F⁻-induced Si–H bond scission in the SiGe model cluster SiH(GeH3)(OH)–H in water, extra explicit waters: 3, etchant: 1 M, mechanism: associative | LC-ωPBE-D3(BJ)/SMD//B3LYP-D4 (remark: this method missed its lab check; the change with temperature is unreliable; rough, as its top isn't a saddle) | log10 of the Eyring rate per bond in s⁻¹ (80 °C, 1 mol/L of etchant): -2.6
amorphous In-Ga oxide (In:Ga = 1:2), O atom (bonded to 2 In and 1 Ga; 3.07 Å from the defect) at an O vacancy holding one H (charge +1; as H on metal; the missing O was bonded to 2 In and 1 Ga; nearest metals Ga at 1.9 Å, In at 2.7 Å, Ga at 3.0 Å, Ga at 3.2 Å and In at 3.2 Å) | r2SCAN (remark: such values missed their lab check; a learned potential made the glass) | quadrupole coupling C_Q of ¹⁷O: 5.88 MHz | field-gradient asymmetry η: 0.28
trigonal Te in P3121, interstitial F | DD-RSH-CAM (remark: an unsure finite-size correction; a lower state may be missing; spin-orbit coupling matters here, and is left out; this method missed its lab check) | transition level below conduction band (+1/-1): 0.12 eV
Fe ad-cluster of 6 atoms on a freestanding MoS2 sheet one layer thick, lacking one in 16 of its top S atoms, adsorption only, no surface reaction | r2SCAN+rVV10 (remark: this method missed its lab check; the flat form isn't level) | energy of the heaped or upright form less the flat-lying form: -1.54 eV
amorphous InGaZnO4 of low density (5.24 g/cm³), interstitial H (charge 0; as H on metal; nearest metals Zn at 1.7 Å, In at 2.2 Å, Zn at 2.5 Å, Ga at 2.8 Å and In at 3.1 Å) | HSE06 (remark: not checked against measurements; a learned potential made the glass; the structure isn't a minimum in HSE06) | energy relative to the mean of the two neighbouring charge states (positive if this form is never stable, counting only the hydride at -1): 2.45 eV
cubic Y2O3, silicon-nitrogen pair (Si_Y–N_O), charge -1, spin 1/2, on the Y site with 6 O at a mean 2.28 Å, about C1 symmetry, nucleus: Si with 3 O at 1.69 to 1.73 Å and 1 N at 1.74 Å, part of the defect, 3.77 Å from the atom with the most spin | PBEsol on HSE06 geometries (remark: this charge is never the stable one) | net spin on the atom (in its Voronoi cell): 0.005 electrons
the reaction Rh(CH2CHCH2)(CO)2* → Rh(CH2CHCH2)(CO)* + CO* on Rh(111) precovered with 7.9 CO per nm², 1.01 nm² cell | rev-vdW-DF2 (remark: this method missed its lab check on clean surfaces' barriers) | activation barrier from the adsorbed reactant: 0.38 eV | energy of the transition state relative to the gas-phase reactant: -1.80 eV | energy of the transition state less that on the clean surface, both relative to the gas: 1.21 eV
hydrogenated amorphous silicon carbide (SiC:H) with 42% H (modelled as Si40C44H60), reaction Si-CH3 + H2S → Si-SH + CH4 of one molecule with one Si-CH3 bond, at one 1.87 Å bond picked for a low transition state, with the attacked Si bonded to 1 H and 3 C, and the leaving C to 3 H and 1 Si at angles of 107°, 112° and 114° to the bond | transition-state theory on r2SCAN+rVV10 (remark: not checked against measurements; the glass is a bond-switching model; may be several orders of magnitude too high; no tunnelling or back reaction) | log10 of the rate constant in s⁻¹ (once the molecule is beside the bond, 25 °C): -18.6 | log10 of the rate per bond in s⁻¹ (in equilibrium with the gas at 1 bar, 25 °C): -26.9